First-principles data

MACE-MPA-0 (machine-learned potential) predicts that WNbIrPt [Pmm2] has an average volume per atom of 15.7 Å3/atom.